Computed values

formula; method; remark; result
gas-phase reaction VO(OiPr)3 → VO(OiPr)2 + OiPr; a collision-limit estimate on CCSD(T)//PBE0-D3(BJ); not checked against measurements; "upper-limit estimate of log10(k_∞ / s⁻¹) at T = 200 °C -20.7; upper-limit estimate of log10(k_∞ / s⁻¹) at T = 300 °C -13.3; upper-limit estimate of log10(k_∞ / s⁻¹) at T = 400 °C -8.1"
gas-phase reaction WOF4(PH3) → WOF4 + PH3; a collision-limit estimate on PBE0-D3(BJ); not checked against measurements; "upper-limit estimate of log10(k_∞ / s⁻¹) at T = 200 °C 11.9; upper-limit estimate of log10(k_∞ / s⁻¹) at T = 300 °C 12.7"
gas-phase reaction [La(NHMe)3]2 → 2 La(NHMe)3; a collision-limit estimate on CCSD(T)//PBE0-D3(BJ); not checked against measurements; "upper-limit estimate of log10(k_∞ / s⁻¹) at T = 300 °C -0.9; upper-limit estimate of log10(k_∞ / s⁻¹) at T = 400 °C 2.0"
the gas-phase reaction Pt(PF3)2 → Pt(PF3) + PF3; a collision-limit estimate on ωB97M-V//PBE0-D3(BJ); not checked against measurements; upper-limit estimate of log10(k_∞ / s⁻¹) at T = 200 °C -1.6